Calculated properties

With DFT-r2SCAN, we obtain for a Ga atom (bonded to 5 O at 1.85 to 2.20 Å) in amorphous gallium zinc oxide with an atomic Ga:Zn ratio of 5:1 (no defects, quench #4) (remark: such values missed their lab check; a learned potential made the glass) a NQCC C_Q for Ga-71 of 19.6 MHz and an asymmetry ηQ of the quadrupole coupling tensor of 0.27. Calculations on an intermediate in the addition reaction OsO4 + BCl3 → OsO3(BCl2O)Cl in the gas phase (singlet spin state, old bonds retained alongside the new) with r2SCAN-D4//ωB97X-D3(BJ) (remark: not checked against measurements) yield a ΔH(298 K) relative to separated reactants of 24.2 kJ/mol.